When ZnO in the flat-layer P6_3/mmc-type hexagonal structure (planarity imposed), with Na on 8.33% and In on 8.33% of cation sites (stress-free, one quasi-random Zn40Na4In4O48 cell) is calculated with r²SCAN+rVV10, the average AIM (Bader) charge of Zn is 1.30 e, the average AIM (Bader) charge of Na is 0.85 e, the average AIM (Bader) charge of In is 1.88 e and the average AIM (Bader) charge of O is -1.31 e.